Computed values

Compound & Symmetry & Method & Shear modulus (Hill average) [GPa] & Young's modulus (Hill average) [GPa] & Poisson's ratio (Hill average) & Longitudinal speed of sound in a polycrystal [km/s] & Transverse speed of sound in a polycrystal [km/s] & Elastic Debye temperature [K] & measured \\
\hline
CdO & Fm-3m & PBE & 44.60 & 119.7 & 0.342 & 4.877 & 2.392 & 334.4 & Debye temperature = 255 K (NaCl type, 298 K, diffraction, X-ray Debye-Waller factors) \\